| compound | symmetry | theory | remark | theoretical bandgap [eV] | observed |
|---|---|---|---|---|---|
| BaLaCuO4 | I4mm | DFT-HSE06 | - | 1.91 | - |
| Ba2LaCu2NbO8 | I4/mcm | DFT-HSE06 | - | 2.50 | - |
| FrRuS$_{2}$ | Immm | DFT-HSE06 | - | 0.98 | - |
| CsK$_{2}$CdH$_{5}$ | I4/mcm | DFT-HSE06 | - | 3.85 | - |
| K$_{2}$HgO$_{2}$ | I4/mmm | DFT-HSE06 | - | 3.42 | - |
| In$_{2}$ZrI$_{4}$Cl$_{2}$ | C2/m | DFT-HSE06 | - | 2.23 | - |
| AcBS$_{3}$ | Pna2$_{1}$ | DFT-HSE06 | - | 3.74 | - |
| MnRuIrSn | F-43m | DFT-HSE06 | - | 0.00 | - |
| filled skutterudite PrFe$_{4}$P$_{12}$ | - | DFT-r2SCAN | 4f levels left out | 0.00 | band gap = 0 eV (filled skutterudite, a metal, no gap) |
| Ba$_{3}$Nb$_{5}$O$_{15}$ | P4/mbm | DFT-HSE06 | - | 0.00 | - |
| Ti$_{3}$Pt$_{2}$Ga$_{4}$ | C2/m | DFT-r2SCAN | - | 0.00 | - |
| BaPdZrTe$_{3}$ | P2$_{1}$/m | DFT-HSE06 | - | 0.00 | - |
| ordered Mg$_{2}$PdGa$_{0.5}$Al$_{0.5}$ | P-6m2 | DFT-r2SCAN | - | 0.00 | - |
| LaSc$_{2}$O$_{2}$N | P-3m1 | DFT-HSE06 | - | 0.00 | - |
| GaHSe | Cm | DFT-HSE06 | - | 2.85 | - |
| SrCuAsSe3 | P21/m | DFT-HSE06 | - | 0.68 | - |
| Li2AgNpCl8 | P-1 | DFT-HSE06 | - | 1.52 | - |
| C19H13IN2O2 | P21 | DFT-HSE06 | - | 3.46 | - |
| Ba$_{2}$Bi$_{2}$O$_{5}$ | P4/mmm | DFT-HSE06 | - | 0.00 | - |
| K$_{2}$CaNpTe$_{4}$ | P2/m | DFT-HSE06 | - | 1.26 | - |
| Na3Sr(CO3)(PO4) | P21 | DFT-HSE06 | - | 6.26 | - |
| LiLa$_{2}$PdO$_{6}$ | P2$_{1}$/c | DFT-HSE06 | - | 0.43 | - |
| C$_{12}$H$_{12}$Br$_{2}$CdN$_{2}$ | C2/c | DFT-HSE06 | - | 3.74 | - |
| PbY$_{6}$O$_{12}$ | P-1 | DFT-HSE06 | - | 1.71 | - |
| RbCrP$_{2}$S$_{7}$ | C2 | DFT-HSE06 | - | 3.08 | - |
| PbReO4F | C2/m | r2SCAN+rVV10 | - | 3.47 | - |
| HgSbP | P3m1 | DFT-HSE06 | - | 0.00 | - |
| Ba3PbTa2O9 | P-3m1 | DFT-r2SCAN | - | 3.00 | - |
| Tl$_{2}$HgUCl$_{6}$ | P1 | DFT-HSE06 | - | 2.95 | - |
| CaMn$_{2}$Sb$_{2}$ | P-3m1 | DFT-HSE06 | - | 0.87 | - |
| IrIn$_{6}$Sb$_{2}$ | P-62m | r2SCAN+rVV10 | - | 0.00 | - |
| LaMgPt | Pnma | DFT-r2SCAN | - | 0.00 | - |